First-principles data

Calculations on a (1 0 0)-oriented surface of BaMg2Si2 in I4/mmm, no. 139 (13.8-Å-thick slab) with HSEsol yield a calculated energy gap of 0.0 eV.

With HSE06, we obtain for MgLaYAg in P4mm, no. 99 a calculated energy gap of 0.0 eV.

Calculations on Y2Rh2In in Immm, no. 71 with r2SCAN+D3(BJ) yield a calculated energy gap of 0.0 eV.

Calculations on a film, in (100) orientation, of MgLaIrGe2 (~12 Å thick) with HSE06 yield a calculated energy gap of 0.0 eV.